Relaxed structures from a DFT study of a Ga vacancy near the interface of pseudomorphic Al0.5Ga0.5N on GaN(0001)

They can include metastable forms and reference structures, such as a clean host or a free molecule. Learned potentials proposed many of the starting structures, and made any amorphous part.

A periodic cell (Al40Ga119N160, charge +3), relaxed in r2SCAN:
319
Lattice="12.7344 0 0 0 11.0283 0 0 0 25.6158" pbc="T T T"
N 0.011 1.829 0.736
N 3.193 1.824 0.678
N 6.375 1.826 0.694
N 9.553 1.824 0.678
N 1.601 4.582 0.685
N 4.793 4.577 0.707
N 7.956 4.576 0.664
N 11.151 4.585 0.736
N 0.006 7.339 0.686
N 3.196 7.339 0.728
N 6.372 7.339 0.686
N 9.557 7.34 0.737
N 1.603 10.099 0.728
N 4.78 10.099 0.681
N 7.966 10.102 0.724
N 11.148 10.096 0.691
Ga 1.604 0.908 1.369
Ga 4.779 0.905 1.351
Ga 7.97 0.912 1.362
Ga 11.143 0.904 1.356
Ga 0.014 3.669 1.372
Ga 3.188 3.663 1.351
Ga 6.38 3.663 1.361
Ga 9.549 3.662 1.35
Ga 1.593 6.419 1.356
Ga 4.789 6.42 1.363
Ga 7.958 6.413 1.353
Ga 11.156 6.427 1.372
Ga 0.002 9.175 1.357
Ga 3.194 9.18 1.367
Ga 6.37 9.175 1.356
Ga 9.563 9.183 1.369
N 1.598 0.913 3.31
N 4.779 0.912 3.297
N 7.96 0.914 3.304
N 11.141 0.912 3.303
N 0.004 3.671 3.313
N 3.187 3.668 3.298
N 6.371 3.666 3.303
N 9.548 3.668 3.299
N 1.593 6.425 3.303
N 4.78 6.422 3.306
N 7.958 6.421 3.301
N 11.146 6.428 3.314
N 0.001 9.182 3.303
N 3.189 9.183 3.309
N 6.368 9.181 3.302
N 9.552 9.184 3.311
Ga 0.001 1.831 3.945
Ga 3.188 1.832 3.948
Ga 6.368 1.831 3.948
Ga 9.551 1.833 3.948
Ga 1.596 4.589 3.948
Ga 4.778 4.586 3.946
Ga 11.141 4.588 3.946
Ga 0.003 7.346 3.949
Ga 3.187 7.343 3.944
Ga 6.37 7.343 3.948
Ga 9.549 7.344 3.946
Ga 1.593 10.101 3.945
Ga 4.779 10.103 3.947
Ga 7.959 10.103 3.945
Ga 11.145 10.103 3.947
Ga 7.96 4.587 3.95
N 3.183 1.836 5.901
N 6.364 1.837 5.901
N 9.545 1.837 5.902
N 12.73 1.834 5.896
N 1.591 4.591 5.9
N 4.775 4.591 5.9
N 7.954 4.591 5.903
N 11.136 4.591 5.899
N 3.183 7.348 5.898
N 6.365 7.348 5.901
N 9.544 7.349 5.9
N 12.731 7.35 5.899
N 1.589 10.106 5.896
N 4.774 10.109 5.899
N 7.955 10.109 5.898
N 11.139 10.107 5.898
Ga 1.587 0.916 6.528
Ga 4.774 0.917 6.535
Ga 7.954 0.918 6.537
Ga 11.138 0.916 6.53
Ga 3.182 3.675 6.535
Ga 6.364 3.673 6.54
Ga 9.545 3.675 6.537
Ga 12.73 3.673 6.529
Ga 1.588 6.431 6.529
Ga 4.772 6.429 6.535
Ga 7.956 6.429 6.537
Ga 11.138 6.431 6.531
Ga 3.18 9.188 6.528
Ga 6.364 9.188 6.529
Ga 9.547 9.188 6.531
Ga 12.73 9.188 6.531
N 1.581 0.921 8.487
N 4.771 0.922 8.496
N 7.947 0.923 8.5
N 11.133 0.92 8.487
N 3.179 3.681 8.496
N 6.359 3.678 8.506
N 9.538 3.68 8.499
N 12.724 3.677 8.489
N 1.582 6.436 8.485
N 4.768 6.431 8.5
N 7.952 6.43 8.501
N 11.133 6.436 8.49
N 3.175 9.192 8.487
N 6.36 9.191 8.486
N 9.542 9.193 8.49
N 12.724 9.193 8.487
Ga 3.172 1.839 9.108
Ga 6.357 1.842 9.131
Ga 9.545 1.84 9.115
Ga 12.722 1.839 9.115
Ga 1.581 4.6 9.107
Ga 4.769 4.595 9.129
Ga 7.949 4.596 9.132
Ga 11.134 4.599 9.115
Ga 3.171 7.355 9.111
Ga 6.361 7.358 9.114
Ga 9.544 7.357 9.117
Ga 12.726 7.357 9.112
Ga 1.581 10.11 9.113
Ga 4.768 10.108 9.111
Ga 7.95 10.109 9.116
Ga 11.134 10.113 9.117
N 3.166 1.842 11.069
N 9.542 1.844 11.078
N 12.714 1.842 11.08
N 6.351 1.85 11.118
N 1.576 4.605 11.069
N 4.768 4.597 11.118
N 7.942 4.599 11.12
N 11.126 4.603 11.082
N 3.165 7.358 11.075
N 6.359 7.367 11.079
N 9.538 7.363 11.085
N 12.723 7.361 11.074
N 1.574 10.113 11.076
N 4.766 10.111 11.072
N 7.944 10.114 11.082
N 11.13 10.118 11.081
Ga 1.572 0.922 11.692
Ga 4.745 0.913 11.693
Ga 7.959 0.919 11.692
Ga 11.128 0.923 11.714
Ga 3.152 3.674 11.689
Ga 6.355 3.682 11.73
Ga 9.55 3.674 11.706
Ga 12.721 3.682 11.69
Ga 1.574 6.44 11.702
Ga 11.133 6.444 11.696
Ga 4.762 6.459 11.683
Ga 7.948 6.456 11.703
Ga 3.167 9.198 11.692
Ga 6.355 9.203 11.713
Ga 9.539 9.203 11.704
Ga 12.718 9.196 11.707
N 1.599 0.944 13.652
N 4.706 0.892 13.665
N 7.986 0.938 13.659
N 11.087 0.914 13.696
N 0.012 3.701 13.653
N 3.113 3.661 13.666
N 9.522 3.66 13.689
N 1.543 6.425 13.679
N 7.921 6.447 13.684
N 4.789 6.489 13.65
N 11.158 6.466 13.662
N 3.192 9.219 13.653
N 6.329 9.193 13.696
N 9.562 9.23 13.676
N 12.684 9.184 13.683
N 6.379 3.704 13.839
Ga 6.337 1.741 14.218
Al 3.154 1.838 14.248
Al 1.559 4.608 14.242
Al 8.015 4.649 14.211
Ga 4.67 4.657 14.194
Al 12.721 7.368 14.25
Al 9.533 1.843 14.273
Ga 12.717 1.847 14.259
Ga 11.144 4.613 14.258
Ga 3.152 7.378 14.259
Al 6.356 7.377 14.252
Ga 9.55 7.382 14.267
Ga 1.572 10.121 14.262
Al 4.748 10.107 14.259
Ga 7.948 10.125 14.294
Al 11.131 10.123 14.259
N 3.123 1.831 16.14
Al 6.336 3.685 16.097
N 1.538 4.587 16.146
N 4.725 10.093 16.15
N 9.47 1.832 16.202
N 0.003 1.865 16.227
N 6.349 1.853 16.216
N 4.761 4.636 16.212
N 7.939 4.608 16.151
N 11.158 4.633 16.231
N 6.324 7.349 16.162
N 12.689 7.348 16.154
N 3.198 7.375 16.229
N 9.563 7.403 16.243
N 1.605 10.136 16.23
N 11.092 10.105 16.163
N 7.961 10.192 16.299
Al 1.574 0.928 16.783
Ga 11.12 0.922 16.784
Al 7.886 0.995 16.835
Ga 3.142 3.663 16.752
Ga 9.549 3.688 16.772
Al 12.723 3.685 16.769
Ga 1.567 6.437 16.778
Al 4.765 6.453 16.76
Ga 7.941 6.462 16.77
Al 11.137 6.461 16.778
Al 3.171 9.203 16.783
Ga 6.331 9.213 16.796
Al 9.534 9.233 16.797
Ga 12.715 9.199 16.79
Ga 4.722 0.918 16.862
N 4.611 0.824 18.732
N 1.581 0.945 18.684
N 3.11 3.644 18.731
N 0.024 3.69 18.673
N 4.816 6.443 18.672
N 7.93 6.434 18.746
N 11.169 6.478 18.685
N 3.195 9.179 18.684
N 9.555 9.268 18.701
N 11.088 0.905 18.753
N 9.564 3.673 18.751
N 1.544 6.401 18.752
N 6.323 9.169 18.769
N 12.688 9.18 18.758
N 7.874 1.086 18.889
Ga 0.001 1.84 19.322
Al 3.184 1.789 19.289
Al 1.539 4.589 19.317
Ga 11.217 4.637 19.329
Ga 3.141 7.378 19.32
Al 6.359 7.355 19.335
Ga 9.59 7.424 19.329
Al 12.732 7.367 19.324
Ga 1.592 10.121 19.312
Al 4.741 10.127 19.291
Al 11.141 10.12 19.336
Al 9.638 1.889 19.376
Ga 4.465 4.744 19.393
Al 8.287 4.777 19.427
Ga 7.918 10.09 19.384
N 7.009 2.01 19.555
N 6.867 1.935 20.826
N 3.131 1.813 21.204
N 9.609 1.821 21.24
N 1.573 4.557 21.209
N 4.829 4.581 21.241
N 7.978 4.606 21.21
N 6.342 7.319 21.219
N 12.713 7.322 21.216
N 4.742 10.037 21.208
N 11.122 10.082 21.226
N 0.044 1.858 21.284
N 11.199 4.616 21.285
N 3.225 7.328 21.278
N 9.602 7.362 21.284
N 1.635 10.114 21.285
N 8.012 10.074 21.314
Al 6.426 3.727 21.778
Ga 4.489 0.727 21.916
Al 8.136 0.83 21.858
Al 1.562 0.901 21.866
Ga 11.198 0.89 21.896
Ga 3.156 3.641 21.888
Al 0.021 3.669 21.878
Ga 9.609 3.66 21.909
Ga 1.581 6.408 21.874
Al 4.797 6.442 21.88
Al 11.171 6.433 21.878
Ga 7.97 6.472 21.899
Al 3.166 9.134 21.866
Ga 0.004 9.169 21.873
Ga 6.364 9.164 21.892
Al 9.596 9.166 21.889
N 8.008 0.93 23.714
N 6.423 3.653 23.655
N 3.231 9.19 23.749
N 1.641 0.927 23.751
N 4.754 0.882 23.785
N 11.126 0.884 23.833
N 3.163 3.643 23.814
N 9.535 3.646 23.828
N 0.049 3.686 23.76
N 1.567 6.399 23.818
N 4.827 6.427 23.75
N 7.935 6.398 23.824
N 11.189 6.444 23.761
N 6.343 9.15 23.826
N 9.601 9.196 23.767
N 12.713 9.157 23.821
Ga 0.019 1.833 24.419
Al 3.174 1.832 24.42
Ga 6.396 1.824 24.377
Al 9.568 1.824 24.414
Al 1.595 4.586 24.418
Ga 4.8 4.572 24.388
Al 7.968 4.574 24.395
Ga 11.17 4.595 24.42
Al 0.008 7.34 24.416
Ga 3.196 7.332 24.409
Al 6.374 7.33 24.422
Ga 9.575 7.341 24.422
Ga 1.605 10.095 24.407
Al 4.783 10.066 24.422
Ga 7.978 10.09 24.407
Al 11.156 10.091 24.423

A periodic cell (Al40Ga119N160, charge +1), relaxed in r2SCAN:
319
Lattice="12.7344 0 0 0 11.0283 0 0 0 25.6158" pbc="T T T"
N 3.213 1.832 0.646
N 4.791 10.122 0.645
N 0.025 1.84 0.731
N 6.388 1.84 0.709
N 9.568 1.836 0.686
N 1.611 4.593 0.682
N 4.797 4.595 0.718
N 7.97 4.593 0.68
N 11.163 4.598 0.738
N 0.015 7.35 0.684
N 3.203 7.355 0.722
N 6.379 7.353 0.682
N 9.567 7.353 0.734
N 1.611 10.111 0.72
N 7.977 10.113 0.72
N 11.158 10.105 0.688
Ga 1.625 0.923 1.34
Ga 4.79 0.917 1.331
Ga 11.158 0.915 1.342
Ga 3.198 3.665 1.329
Ga 9.56 3.673 1.342
Ga 1.604 6.431 1.34
Ga 7.966 6.431 1.342
Ga 0.013 9.188 1.341
Ga 3.211 9.2 1.337
Ga 6.372 9.195 1.327
Ga 7.98 0.923 1.35
Ga 0.025 3.679 1.358
Ga 6.388 3.676 1.351
Ga 4.795 6.436 1.35
Ga 11.164 6.439 1.36
Ga 9.569 9.195 1.355
N 1.608 0.922 3.296
N 4.784 0.919 3.289
N 7.968 0.921 3.303
N 11.15 0.919 3.299
N 0.012 3.678 3.308
N 3.192 3.672 3.288
N 6.378 3.676 3.303
N 9.556 3.676 3.299
N 1.6 6.433 3.297
N 4.785 6.432 3.302
N 7.964 6.432 3.299
N 11.152 6.436 3.311
N 0.008 9.19 3.297
N 3.198 9.193 3.294
N 6.372 9.191 3.288
N 9.559 9.192 3.307
Ga 0.011 1.837 3.931
Ga 3.195 1.838 3.935
Ga 6.374 1.838 3.934
Ga 9.56 1.839 3.938
Ga 1.604 4.595 3.935
Ga 4.782 4.593 3.932
Ga 7.967 4.596 3.939
Ga 11.149 4.595 3.936
Ga 0.01 7.354 3.938
Ga 3.192 7.354 3.929
Ga 6.375 7.354 3.934
Ga 9.556 7.352 3.936
Ga 1.602 10.11 3.927
Ga 4.785 10.111 3.933
Ga 7.964 10.11 3.932
Ga 11.152 10.11 3.937
N 0.001 1.837 5.889
N 3.186 1.839 5.893
N 6.367 1.839 5.893
N 9.55 1.839 5.896
N 1.595 4.595 5.893
N 4.776 4.595 5.892
N 7.958 4.595 5.897
N 11.141 4.595 5.895
N 0 7.353 5.894
N 3.185 7.353 5.889
N 6.368 7.352 5.893
N 9.549 7.352 5.895
N 1.593 10.109 5.887
N 4.776 10.111 5.891
N 7.958 10.11 5.891
N 11.143 10.109 5.893
Ga 1.591 0.918 6.521
Ga 4.776 0.919 6.527
Ga 7.957 0.919 6.527
Ga 11.143 0.918 6.524
Ga -0.001 3.675 6.522
Ga 3.185 3.677 6.526
Ga 6.366 3.676 6.529
Ga 9.549 3.677 6.529
Ga 1.592 6.434 6.522
Ga 4.775 6.433 6.525
Ga 7.958 6.433 6.529
Ga 11.141 6.434 6.526
Ga 0 9.191 6.524
Ga 3.183 9.191 6.521
Ga 6.367 9.191 6.523
Ga 9.549 9.191 6.525
N 1.581 0.918 8.482
N 4.769 0.919 8.487
N 7.948 0.919 8.491
N 11.133 0.918 8.482
N 3.178 3.678 8.487
N 6.359 3.676 8.494
N 9.54 3.677 8.49
N 12.724 3.675 8.483
N 1.582 6.434 8.48
N 4.768 6.431 8.49
N 7.951 6.431 8.491
N 11.133 6.434 8.486
N 3.175 9.19 8.482
N 6.36 9.19 8.481
N 9.541 9.191 8.486
N 12.724 9.191 8.482
Ga 3.173 1.836 9.108
Ga 6.357 1.839 9.124
Ga 9.544 1.837 9.114
Ga 12.722 1.836 9.114
Ga 1.581 4.597 9.108
Ga 4.768 4.594 9.123
Ga 7.949 4.594 9.125
Ga 11.133 4.596 9.115
Ga 3.171 7.352 9.111
Ga 6.36 7.355 9.114
Ga 9.542 7.354 9.118
Ga 12.725 7.354 9.113
Ga 1.58 10.108 9.113
Ga 4.768 10.106 9.111
Ga 7.949 10.107 9.117
Ga 11.133 10.11 9.117
N 3.164 1.836 11.066
N 6.348 1.84 11.098
N 9.537 1.837 11.073
N 12.71 1.835 11.076
N 1.574 4.598 11.066
N 4.762 4.592 11.099
N 7.941 4.593 11.098
N 11.123 4.597 11.079
N 3.162 7.35 11.073
N 6.356 7.358 11.075
N 9.532 7.356 11.082
N 12.718 7.355 11.072
N 1.57 10.106 11.074
N 4.763 10.104 11.07
N 7.941 10.106 11.079
N 11.124 10.11 11.078
Ga 1.569 0.916 11.698
Ga 4.745 0.909 11.7
Ga 7.95 0.913 11.698
Ga 11.122 0.916 11.72
Ga 3.153 3.669 11.695
Ga 6.352 3.674 11.723
Ga 9.541 3.668 11.71
Ga 12.717 3.675 11.696
Ga 1.57 6.433 11.708
Ga 4.759 6.446 11.691
Ga 7.943 6.441 11.711
Ga 11.126 6.438 11.704
Ga 3.164 9.191 11.698
Ga 6.352 9.193 11.722
Ga 9.533 9.194 11.715
Ga 12.713 9.19 11.715
N 1.591 0.935 13.652
N 4.705 0.885 13.666
N 7.972 0.93 13.656
N 11.079 0.9 13.693
N 0.006 3.691 13.652
N 3.115 3.654 13.668
N 9.51 3.65 13.685
N 1.534 6.415 13.678
N 7.911 6.422 13.685
N 4.785 6.469 13.653
N 11.146 6.457 13.663
N 3.186 9.207 13.652
N 6.323 9.176 13.696
N 9.551 9.214 13.68
N 12.674 9.175 13.685
N 6.373 3.69 13.752
Ga 6.331 1.763 14.234
Ga 4.696 4.627 14.211
Al 7.983 4.615 14.227
Al 3.15 1.828 14.257
Al 9.521 1.831 14.283
Ga 12.706 1.836 14.274
Al 1.556 4.596 14.252
Ga 11.132 4.601 14.268
Ga 3.151 7.361 14.269
Al 6.352 7.358 14.27
Ga 9.531 7.363 14.291
Al 12.71 7.357 14.262
Ga 1.565 10.111 14.274
Al 4.746 10.097 14.268
Ga 7.938 10.121 14.313
Al 11.117 10.111 14.276
N 3.11 1.82 16.14
N 1.53 4.576 16.148
N 4.718 10.072 16.149
N 6.333 1.838 16.218
N 9.459 1.816 16.19
N 12.721 1.854 16.232
N 4.758 4.619 16.218
N 7.923 4.567 16.154
N 11.153 4.624 16.227
N 6.319 7.322 16.171
N 12.675 7.336 16.159
N 3.189 7.359 16.229
N 1.594 10.123 16.232
N 11.072 10.089 16.174
Al 6.326 3.661 16.283
N 9.537 7.376 16.26
N 7.949 10.181 16.299
Al 1.561 0.919 16.798
Ga 11.095 0.912 16.819
Ga 3.13 3.65 16.772
Ga 9.555 3.664 16.799
Al 12.713 3.675 16.791
Ga 1.555 6.427 16.796
Al 4.755 6.44 16.784
Ga 7.923 6.41 16.832
Al 11.121 6.447 16.801
Al 3.163 9.189 16.796
Ga 6.327 9.19 16.816
Al 9.511 9.212 16.828
Ga 12.698 9.19 16.807
Ga 4.708 0.894 16.883
Al 7.874 0.991 16.886
N 4.563 0.784 18.734
N 1.558 0.94 18.687
N 3.112 3.642 18.734
N 0.018 3.689 18.685
N 9.597 3.654 18.742
N 4.796 6.418 18.685
N 11.153 6.472 18.695
N 3.178 9.153 18.686
N 9.512 9.235 18.723
N 11.066 0.895 18.774
N 7.888 1.127 18.849
N 7.882 6.262 18.788
N 1.529 6.396 18.759
N 6.318 9.129 18.77
N 12.671 9.173 18.764
Al 3.166 1.784 19.299
Ga 12.709 1.832 19.338
Al 1.54 4.583 19.329
Ga 11.177 4.626 19.34
Al 6.365 7.303 19.345
Ga 9.519 7.34 19.343
Ga 3.139 7.356 19.338
Al 12.711 7.361 19.334
Ga 1.584 10.116 19.319
Al 4.734 10.096 19.299
Al 11.107 10.106 19.345
Al 9.557 1.877 19.4
Ga 4.537 4.68 19.406
Ga 7.874 10.161 19.379
Al 8.071 4.408 19.45
N 7.239 2.322 19.668
N 6.662 1.948 21.028
N 3.166 1.826 21.196
N 1.576 4.572 21.218
N 6.348 7.322 21.229
N 12.712 7.33 21.224
N 4.762 10.069 21.199
N 11.123 10.085 21.234
N 9.614 1.824 21.271
N 0.064 1.859 21.298
N 4.836 4.597 21.276
N 7.974 4.595 21.278
N 11.201 4.621 21.299
N 3.229 7.356 21.292
N 9.592 7.372 21.295
N 1.638 10.123 21.282
N 8.004 10.133 21.314
Ga 4.84 0.933 21.653
Al 6.432 3.694 21.849
Al 1.627 0.914 21.855
Al 8.07 0.922 21.861
Ga 11.197 0.902 21.893
Ga 3.17 3.643 21.874
Al 0.026 3.675 21.875
Ga 9.601 3.665 21.916
Ga 1.591 6.425 21.872
Ga 7.971 6.447 21.886
Al 11.163 6.441 21.875
Al 4.8 6.451 21.88
Ga 0.01 9.183 21.866
Al 3.204 9.197 21.854
Ga 6.367 9.185 21.865
Al 9.575 9.192 21.871
N 1.66 0.939 23.747
N 4.805 0.919 23.694
N 8.024 0.947 23.744
N 6.424 3.687 23.728
N 3.242 9.212 23.745
N 11.144 0.895 23.843
N 0.059 3.698 23.764
N 3.172 3.66 23.812
N 9.546 3.659 23.85
N 1.576 6.413 23.824
N 4.832 6.448 23.758
N 7.942 6.415 23.833
N 11.196 6.457 23.765
N 6.356 9.166 23.815
N 9.608 9.211 23.762
N 12.722 9.169 23.822
Ga 0.041 1.84 24.401
Al 3.229 1.827 24.354
Ga 6.397 1.834 24.377
Al 9.58 1.834 24.411
Al 1.609 4.595 24.405
Ga 4.803 4.593 24.39
Al 7.977 4.593 24.403
Ga 11.178 4.605 24.411
Al 0.016 7.353 24.405
Ga 3.207 7.36 24.392
Al 6.382 7.353 24.407
Ga 9.575 7.358 24.405
Ga 1.62 10.112 24.387
Al 4.801 10.127 24.352
Ga 7.984 10.113 24.387
Al 11.164 10.104 24.41

A periodic cell (Al40Ga119N160, charge +4, net moment 1 μB), relaxed in r2SCAN:
319
Lattice="12.7344 0 0 0 11.0283 0 0 0 25.6158" pbc="T T T"
N 0.01 1.829 0.738
N 3.191 1.825 0.688
N 6.374 1.826 0.698
N 9.552 1.824 0.68
N 1.6 4.582 0.688
N 4.792 4.578 0.712
N 7.955 4.576 0.665
N 11.151 4.585 0.737
N 0.006 7.34 0.688
N 3.195 7.339 0.732
N 6.372 7.338 0.69
N 9.557 7.34 0.739
N 1.602 10.099 0.733
N 4.78 10.098 0.69
N 7.966 10.102 0.728
N 11.148 10.097 0.692
Ga 1.602 0.909 1.378
Ga 4.779 0.906 1.361
Ga 7.97 0.912 1.369
Ga 11.142 0.904 1.362
Ga 0.013 3.67 1.378
Ga 3.187 3.665 1.361
Ga 6.38 3.664 1.369
Ga 9.548 3.662 1.355
Ga 1.592 6.42 1.363
Ga 4.789 6.42 1.371
Ga 7.959 6.413 1.359
Ga 11.156 6.427 1.377
Ga 0.001 9.175 1.363
Ga 3.193 9.18 1.377
Ga 6.371 9.174 1.365
Ga 9.563 9.183 1.375
N 1.597 0.913 3.316
N 4.779 0.913 3.303
N 7.959 0.915 3.308
N 11.14 0.913 3.306
N 0.004 3.671 3.316
N 3.187 3.668 3.304
N 6.371 3.667 3.307
N 9.548 3.668 3.301
N 1.593 6.425 3.307
N 4.78 6.422 3.311
N 7.958 6.42 3.304
N 11.145 6.428 3.316
N 0 9.183 3.307
N 3.189 9.183 3.315
N 6.368 9.181 3.307
N 9.552 9.184 3.314
Ga 0 1.831 3.949
Ga 11.141 4.588 3.949
Ga 9.549 7.344 3.95
Ga 3.188 1.833 3.954
Ga 6.368 1.831 3.954
Ga 9.551 1.833 3.953
Ga 1.595 4.589 3.953
Ga 4.778 4.586 3.952
Ga 7.96 4.587 3.954
Ga 0.002 7.346 3.953
Ga 3.186 7.343 3.95
Ga 6.37 7.343 3.953
Ga 1.592 10.101 3.951
Ga 4.778 10.104 3.953
Ga 7.96 10.104 3.95
Ga 11.144 10.103 3.951
N 3.183 1.836 5.906
N 6.364 1.837 5.906
N 9.545 1.837 5.905
N 12.73 1.835 5.9
N 1.591 4.591 5.904
N 4.775 4.591 5.905
N 7.954 4.591 5.907
N 11.136 4.591 5.902
N 3.183 7.348 5.902
N 6.365 7.348 5.906
N 9.544 7.349 5.902
N 12.731 7.35 5.902
N 1.588 10.106 5.901
N 4.773 10.109 5.903
N 7.955 10.11 5.902
N 11.139 10.107 5.901
Ga 1.587 0.916 6.53
Ga 4.774 0.918 6.538
Ga 7.954 0.918 6.538
Ga 11.138 0.916 6.531
Ga 3.182 3.675 6.537
Ga 6.364 3.674 6.542
Ga 9.546 3.675 6.538
Ga 12.729 3.673 6.53
Ga 1.588 6.432 6.53
Ga 4.772 6.429 6.537
Ga 7.956 6.429 6.538
Ga 11.138 6.431 6.531
Ga 3.18 9.188 6.53
Ga 6.364 9.188 6.531
Ga 9.547 9.188 6.531
Ga 12.73 9.188 6.532
N 1.581 0.921 8.49
N 4.771 0.922 8.502
N 7.947 0.923 8.504
N 11.133 0.92 8.489
N 3.179 3.681 8.5
N 6.36 3.678 8.511
N 9.538 3.68 8.502
N 12.724 3.677 8.491
N 1.582 6.437 8.487
N 4.768 6.431 8.503
N 7.952 6.431 8.503
N 11.133 6.436 8.492
N 3.175 9.193 8.49
N 6.36 9.192 8.489
N 9.542 9.193 8.492
N 12.724 9.193 8.489
Ga 3.171 1.839 9.107
Ga 6.358 1.842 9.129
Ga 9.546 1.84 9.112
Ga 12.722 1.839 9.112
Ga 1.58 4.601 9.105
Ga 4.768 4.596 9.126
Ga 7.95 4.597 9.129
Ga 11.134 4.6 9.113
Ga 3.17 7.355 9.109
Ga 6.361 7.358 9.112
Ga 9.545 7.357 9.115
Ga 12.726 7.357 9.11
Ga 1.58 10.11 9.11
Ga 4.768 10.107 9.109
Ga 7.95 10.108 9.113
Ga 11.134 10.113 9.114
N 3.166 1.842 11.073
N 9.543 1.845 11.079
N 12.714 1.843 11.081
N 6.352 1.85 11.125
N 1.576 4.605 11.07
N 4.768 4.598 11.122
N 7.943 4.599 11.123
N 11.127 4.604 11.082
N 3.165 7.357 11.076
N 6.36 7.367 11.08
N 9.539 7.363 11.085
N 12.723 7.361 11.075
N 1.574 10.113 11.078
N 4.766 10.11 11.076
N 7.945 10.114 11.083
N 11.13 10.118 11.081
Ga 1.57 0.921 11.685
Ga 4.743 0.913 11.685
Ga 7.963 0.918 11.685
Ga 11.128 0.923 11.708
Ga 3.15 3.675 11.681
Ga 6.356 3.684 11.716
Ga 9.552 3.674 11.7
Ga 12.72 3.683 11.685
Ga 1.573 6.441 11.696
Ga 11.133 6.444 11.691
Ga 4.762 6.461 11.678
Ga 7.949 6.457 11.698
Ga 3.165 9.197 11.685
Ga 6.357 9.202 11.706
Ga 9.54 9.202 11.698
Ga 12.717 9.195 11.701
N 1.596 0.944 13.651
N 4.706 0.893 13.671
N 7.989 0.937 13.66
N 11.088 0.914 13.695
N 0.012 3.701 13.653
N 3.112 3.663 13.666
N 9.524 3.66 13.687
N 1.543 6.425 13.678
N 7.923 6.449 13.682
N 4.789 6.491 13.65
N 11.159 6.466 13.661
N 3.19 9.218 13.653
N 6.33 9.192 13.696
N 9.563 9.23 13.674
N 12.684 9.184 13.681
N 6.38 3.704 13.861
Ga 6.343 1.744 14.191
Al 3.147 1.842 14.227
Ga 12.714 1.848 14.249
Al 1.556 4.61 14.235
Ga 4.665 4.661 14.184
Al 8.024 4.653 14.204
Ga 3.151 7.376 14.25
Al 6.359 7.376 14.245
Al 12.72 7.369 14.243
Al 4.749 10.1 14.239
Al 9.537 1.845 14.264
Ga 11.145 4.614 14.251
Ga 9.553 7.382 14.26
Ga 1.569 10.12 14.25
Ga 7.952 10.122 14.283
Al 11.132 10.123 14.251
N 3.12 1.833 16.135
Al 6.34 3.694 16.061
N 1.54 4.588 16.144
N 7.944 4.609 16.148
N 4.726 10.092 16.146
N 9.473 1.833 16.198
N 0.004 1.866 16.225
N 6.351 1.854 16.221
N 4.761 4.637 16.211
N 11.161 4.632 16.228
N 12.69 7.348 16.151
N 3.199 7.377 16.226
N 6.326 7.35 16.16
N 9.566 7.402 16.24
N 1.605 10.136 16.225
N 11.093 10.106 16.16
N 7.962 10.19 16.295
Ga 4.728 0.922 16.74
Ga 3.144 3.675 16.74
Al 1.566 0.925 16.764
Ga 11.121 0.921 16.774
Al 7.898 0.99 16.818
Ga 9.551 3.691 16.765
Al 12.723 3.686 16.762
Ga 1.566 6.44 16.768
Al 4.766 6.454 16.752
Ga 7.946 6.461 16.763
Al 11.138 6.459 16.772
Al 3.164 9.199 16.765
Ga 6.341 9.206 16.784
Al 9.539 9.229 16.788
Ga 12.713 9.197 16.781
N 4.501 0.762 18.666
N 1.593 0.939 18.673
N 11.094 0.904 18.747
N 0.031 3.69 18.669
N 3.119 3.652 18.728
N 9.565 3.67 18.746
N 1.549 6.41 18.746
N 7.935 6.435 18.741
N 4.815 6.455 18.668
N 11.173 6.476 18.68
N 3.196 9.198 18.674
N 9.561 9.265 18.695
N 6.332 9.167 18.766
N 12.69 9.18 18.753
N 7.865 1.075 18.876
Al 3.108 1.845 19.319
Ga 12.729 1.845 19.32
Al 1.536 4.602 19.317
Ga 11.219 4.636 19.327
Al 6.37 7.345 19.335
Ga 3.14 7.379 19.32
Ga 9.597 7.421 19.328
Al 12.73 7.367 19.323
Al 4.753 10.037 19.324
Ga 1.578 10.115 19.32
Al 11.143 10.119 19.334
Al 9.645 1.891 19.371
Ga 4.467 4.763 19.398
Al 8.298 4.783 19.427
Ga 7.938 10.073 19.389
N 7.005 1.986 19.536
N 6.858 1.919 20.802
N 3.137 1.815 21.204
N 9.603 1.82 21.231
N 1.575 4.559 21.205
N 4.826 4.585 21.24
N 7.973 4.6 21.204
N 6.343 7.321 21.217
N 12.714 7.322 21.212
N 4.745 10.043 21.211
N 11.123 10.081 21.223
N 0.046 1.857 21.276
N 11.198 4.614 21.281
N 3.226 7.334 21.273
N 9.603 7.36 21.28
N 1.637 10.116 21.283
N 8.014 10.072 21.312
Al 6.422 3.737 21.786
Al 8.14 0.826 21.863
Al 1.554 0.899 21.877
Ga 11.196 0.888 21.898
Al 0.021 3.671 21.88
Ga 3.155 3.653 21.902
Ga 9.609 3.66 21.912
Ga 1.579 6.41 21.879
Al 4.798 6.449 21.886
Al 11.171 6.432 21.88
Ga 7.972 6.47 21.903
Al 3.159 9.132 21.878
Ga 0.001 9.167 21.879
Ga 6.374 9.159 21.907
Al 9.6 9.162 21.894
Ga 4.471 0.718 21.954
N 8.005 0.929 23.713
N 6.42 3.652 23.656
N 1.642 0.928 23.752
N 4.75 0.88 23.801
N 11.125 0.885 23.83
N 3.163 3.644 23.819
N 9.534 3.646 23.825
N 0.05 3.686 23.759
N 1.568 6.399 23.818
N 4.827 6.428 23.752
N 7.934 6.398 23.824
N 11.19 6.444 23.76
N 3.232 9.192 23.752
N 6.342 9.15 23.831
N 9.601 9.196 23.768
N 12.713 9.158 23.822
Ga 0.016 1.835 24.426
Al 3.169 1.835 24.437
Ga 6.399 1.826 24.387
Al 9.568 1.825 24.419
Al 1.592 4.588 24.425
Ga 4.8 4.574 24.398
Al 7.969 4.574 24.401
Ga 11.17 4.596 24.425
Al 0.007 7.34 24.422
Ga 3.195 7.332 24.419
Al 6.374 7.328 24.431
Ga 9.575 7.341 24.428
Ga 1.604 10.096 24.418
Al 4.783 10.061 24.439
Ga 7.98 10.09 24.417
Al 11.156 10.092 24.429
